1. SrEr2S4 (Pnma), at 300 K: r2SCAN frequency below which heat is carried (50%) 42 cm-1, frequency below which heat is carried (90%) 105 cm-1